Computed values

When the (11-21) surface of hexagonal CdS (P6_3mc) is calculated with DFT (r2SCAN), the surface energy σ is 0.53 J m⁻².
When orthorhombic SnScCuS3 (Cmc2_1) is calculated with hybrid DFT (HSE06), the total magnetic moment per atom is 0.00 μB/atom.
Experiment gives InMnCu2 (Fm-3m) a saturation moment per atom of 1 μB. When cubic InMnCu2 (Fm-3m) is calculated with DFT (r2SCAN), the total magnetic moment per atom is 1.00 μB/atom.
When Sr7Mn4O13 (P21/c) is calculated with harmonic phonons (r2SCAN+U, with PBEsol+U's Born charges), the lowest optical phonon frequency at Γ from r2SCAN+U (negative if imaginary) is 73 cm⁻¹, the mean phonon wavenumber at the r²SCAN+U level is 296 cm⁻¹, the zero-point energy (r2SCAN+U) is 55.1 meV per atom, the upper limit of the r²SCAN+U phonon spectrum is 763 cm⁻¹ and the harmonic volumetric heat capacity at 298 K (r2SCAN+U) is 2.418 MJ/(m³·K).
When monoclinic TbK3F6 (P2_1/c) is calculated with DFT (r2SCAN), the cell volume per atom is 18.6 Å^3/atom.
We ran DFT (r2SCAN) on heazlewoodite (Ni3S2) and found that its bulk elastic modulus is 139 GPa.
When rhombohedral Hf3YN4 (R-3m) is calculated with DFT-PBEsol, the shear modulus is 163 GPa and the Young's modulus of elasticity is 402 GPa.
When orthorhombic MoScGe (Pnma) is calculated with DFT (r2SCAN), the total magnetic moment per atom is 0.00 μB/atom.
We ran r2SCAN+rVV10 on telluronevskite (Bi3TeSe2) and found that its total magnetic moment per atom is 0.00 μB/atom.
When half-Heusler NiScSb is calculated with hybrid DFT (HSE06), the calculated minimum vertical gap between the valence and conduction bands is 1.57 eV.
When monoclinic InLiGe2O6 (C2/c) is calculated with DFT (r2SCAN), the cell volume per atom is 12.1 Å^3/atom.
We ran DFT (r2SCAN) on the (170) surface of orthorhombic Nb6Si5 (Ibam) and found that its surface energy σ is 2.27 J m⁻².
We ran a calculation of effective masses (r2SCAN on HSE06's structure, without spin-orbit coupling) on tetragonal Ta2Bi2BaO9 (I4/mmm) (remark: or more) and found that its maximum eigenvalue of the hole effective-mass tensor is 50 m_e.
We ran vdW-DF-cx on monoclinic AsTeSe4 (C2/m) and found that its total magnetic moment per atom is 0.00 μB/atom.
When tetragonal InZn2NaTe4 (I-42m) is calculated with DFT (r2SCAN), the aa component of the lattice thermal conductivity tensor at room temperature (BTE with r2SCAN force constants) is 2.21 W m-1 K-1, the κ_lat,b (300 K, BTE, r2SCAN) is 2.21 W m-1 K-1, the κ_L along c at room temperature (r2SCAN-BTE) is 1.86 W m-1 K-1, the κ-weighted median phonon MFP (r2SCAN, BTE, 300 K) is 32.6 nm, the r2SCAN-BTE orientationally averaged lattice thermal conductivity at room temperature in the isotopically pure limit is 2.11 W m-1 K-1 and the r2SCAN BTE 4ph share of heat-carrying phonon scattering at room temperature is 19.9 %.
When the (001) surface of Sc3Ag4Zn2 (Cccm) is calculated with r2SCAN+rVV10, the surface energy σ is 1.41 J m⁻².
We ran r2SCANh on monoclinic HgCu2GeSeS3 (Cm) and found that its enthalpy of formation is -0.39 eV/atom.
We ran r2SCAN+rVV10 on Cd2Sn2Bi3P (C2) and found that its κ-weighted median phonon MFP (r2SCAN, BTE, 300 K) is 11.4 nm and its r2SCAN BTE 4ph share of heat-carrying phonon scattering at room temperature is 24.8 %.
When cubic ScY3O (Pm-3m) is calculated with DFT (r2SCAN), the enthalpy of formation is -1.19 eV/atom.
When monoclinic Sn2Zn2Sb3P (C2) (temperature: 600, carriers: electrons, doping: 19) is calculated with DFT (r2SCAN), the calculated E_g^SOC is 0.20 eV.
When SrTeO3 (phase not stated) is measured, the density is 4.82 g/cm³. When monoclinic SrTeO3 (P2_1/c) is calculated with hybrid DFT (HSE06), the calculated minimum vertical gap between the valence and conduction bands is 5.22 eV, the calculated E_g^SOC is 5.07 eV, the density is 5.02 g/cm3 and the signed distance to the hull of all other phases (positive above) is -16 meV per atom.
When MgMo2O4 (Fd-3m) (start: r²SCAN) is calculated with spin-polarised G0W0 from r2SCAN (with PBEsol+U's spin-orbit coupling added), the r2SCAN+G0W0 band gap with SOC is 2.19 eV, the energy separation between spin-up and spin-down conduction band minima from single-shot GW on r2SCAN with SOC is 0.00 eV and the spin-orbit-corrected offset of the lowest empty d level above E_C in single-shot GW starting from r2SCAN is 0.00 eV.
When Sr2PdSn3 (P3m1) (no spin) is calculated with DFT (r2SCAN), the cell volume per atom is 30.5 Å^3/atom.
We ran DFT (r2SCAN) on rhombohedral Sc5C (R-3m) and found that its density is 3.02 g/cm3, its signed distance to the hull of all other phases (positive above) is 38 meV per atom, its cohesive energy is 4.88 eV/atom and its density of states at the Fermi level is 0.72 per eV per atom.